DFT results

formula, space group, theory, remark, formation energy referenced to the P4/nmm phases of HfTe and SnTe [meV/atom]
tetragonal Sn₃HfTe₄, "I4mm, tetragonal", rVV10, doubtful: the cell and its end members may not have kept one structure, 216.9
Hf3SnTe4, I4mm, rVV10, doubtful: the cell and its end members may not have kept one structure, 140.6